MnZrP₂S (Pbcm)
functional: r²SCAN+rVV10
remark: the magnetic order is undecided
max. atomic moment: 3.07 μ_B
magnetization: 0.41 T
spin polarization ratio at the Fermi energy (absolute value): 15 %
min(E_non-FM) − EFM: 2 meV per magnetic atom